First-principles data

crystal	symmetry	case	experiment	theory	remark	result
cadmoselite (cadmium selenide)	-	(10-10)-oriented surface, 7.6 Å slab	CdSe (P63mc): electron affinity = 4.95 eV (approximate value)	HSE06@PBE	-	electron affinity 4.24 eV
TiMo2CrB4	Amm2, #38	neutral point defect N(i), 24 atoms/cell	-	AM05	-	density of states within about 0.4 eV of the Fermi level 0.510 states/eV per atom; net spin moment of the cell 0.001 μB; largest spin moment on one atom 0.001 μB
α-cristobalite-like carbon dioxide	P41212, #92	(001)-oriented surface, 12.7 Å slab	-	HSE06	-	calculated band gap 7.72 eV
Ni2TlSe2	I4/mmm, #139	(101)-oriented surface, 11.0 Å slab	-	PBE	doubtful: it includes the strain energy of another functional's geometry	surface energy 0.30 J/m²
ordered Sn0.5Ge0.5O2	P-421m, #113	point defect Bi(Sn), site fraction 1/4	-	WC	doubtful: it includes the strain energy of another functional's geometry	substitution energy 2.96 eV
CdZn2O3	Cm, #8	-	-	PBE	-	volume 13.7 Å³ per atom
CoPt2NiAl4	Amm2, #38	+1.5% biaxial strain in the (001) plane, indexed on the ordered cell	-	PBEsol	-	lattice constant a 4.331 Å; lattice constant b 5.698 Å; lattice constant c 8.552 Å
NaInSe2	R-3m, #166	point defect As(Se), site fraction 1/14	-	PBEsol	-	lattice constant a 3.950 Å; lattice constant c 21.11 Å; mean distance from the doped site to its 6 nearest neighbours 2.878 Å; change in volume per atom 0.275 %
SnBiSbTe4	R3m	neutral Bi vacancy, 28-atom cell, from the pure elements	-	MACE-MPA-0 (machine-learned potential)	doubtful: it includes the strain energy of another functional's geometry	formation energy 1.22 eV
ordered Zr0.5Ti0.5PCl	-	point defect Bi(Ti) in a sheet, site fraction 1/6	-	LDA	doubtful	ionization potential 5.77 eV
ordered Si0.5Ge0.25Sn0.25	R3m, #160	(11-20)-oriented surface, H-passivated thin film, t = 6.1 Å	-	PBE	-	ionization potential 4.78 eV
ZnSiN2	R3m	(11-20) surface, 4.6 Å film	-	PBE	-	calculated band gap 1.05 eV